1. *CHOH → *COH + *H over Mo(111): r2SCAN+rVV10//rev-vdW-DF2 (remark: not checked against measurements) reaction energy (each species adsorbed separately) -0.60 eV
2. dissociative electron ionisation of an isolated SCl$_2$ molecule into SCl⁺, atomic chlorine and 2 outgoing electrons: B2GP-PLYP-D3(BJ)//ωB97X-D3(BJ) (remark: not checked against measurements) thermochemical threshold energy at 0 K 11.98 eV
3. BHCl$_2$ on Ru(0001): rev-vdW-DF2 shortest bond from adsorbate Cl to surface Ru 2.47 Å, shortest bond from adsorbate B to surface Ru 2.17 Å, shortest bond from adsorbate H to surface Ru 1.78 Å, Cl-B bond length within the adsorbate 1.90 Å, B-H bond length within the adsorbate 1.34 Å
4. gas-phase dissociation Se(iPr) → Se + iPr: PBE0-D3(BJ)//ωB97X-D3(BJ) (remark: not checked against measurements) bond dissociation energy at 0 K 2.54 eV
5. amorphous InGaZnO$_4$ with 6.9 OH/nm², reaction O-H* + Hf(NMe2)4 → O-Hf(NMe2)3* + HNMe2 (Hf(NMe2)4 = tetrakis(dimethylamido)hafnium) at a full inhibitor layer of aniline (bound by aniline + OH* → C6H6N* + H2O; 4.3 per nm²), less one molecule per cell,, 1.16 nm² slab cell, gas phase at 10 Pa: transition-state theory on optB88-vdW//r2SCAN+rVV10 (remark: not checked against measurements; one patch of a glass that a learned potential made; the slab has a lower form; with estimated vibrations) log10 of the net rate per site in s⁻¹, ignoring competing reactions (150 °C) -3.5, log10 of the net rate per site in s⁻¹, ignoring competing reactions (250 °C) -4.0, log10 of the net rate per site in s⁻¹, ignoring competing reactions (350 °C) -4.4
6. the gas-phase dissociation Si(SH)3 → Si(SH)2 + SH: ωB97M-V//ωB97X-D3(BJ) (remark: not checked against measurements) bond dissociation energy at 0 K 1.82 eV
7. MoOCl$_4$ on an a-HfO$_2$ surface with an OH density of 6.7 nm⁻², 0.84 intact molecules per nm²: RPBE-D3//r2SCAN+rVV10 (remark: not checked against measurements; one small patch, and a learned potential made the glass; at best metastable, as a reacted form is lower in r2SCAN+rVV10; a bond of the surface opens) adsorption energy (negative if bound) -1.57 eV
8. amorphous In-Zn oxide (In:Zn = 1:2), Zn atom (bonded to 4 O; 2.32 Å from the defect) at interstitial H (charge -1; as a hydroxyl; nearest metals Zn at 2.3 Å, Zn at 2.4 Å, Zn at 2.5 Å, In at 2.8 Å and Zn at 3.0 Å): r2SCAN (remark: such values missed their lab check; a learned potential made the glass; metals trap two of the electrons, and in HSE06 such forms are almost never as stable as charge +1) quadrupole coupling C_Q of ⁶⁷Zn -20.4 MHz, field-gradient asymmetry η 0.72